Formula  Theory  Remark  Result
WGe2 on ZnSe(001)  r²SCAN with HSE06 band edges  this method failed a lab check: a barrier's change between two contacts on one III–V crystal; this method failed a lab check: a barrier's change between two nitrides or other such compounds on Si or Ge  E_c − E_F at the interface 1.19 eV; E_F − E_v at the interface 1.10 eV
Fm-3m Ag(111) on Pm-3m FeNi3(111)  r²SCAN+rVV10  -  work of separation (WoS) 2.81 J m⁻²; shortest nearest-neighbour distance across the interface 2.51 Å; Φ(Ag) − Φ(FeNi₃) -0.64 eV